Calculated properties

compound, symmetry, functional, remark, highest Γ-point phonon frequency [cm-1]
Be, "P6₃/mmc, no. 194", DFT (PBE), without LO-TO splitting, 689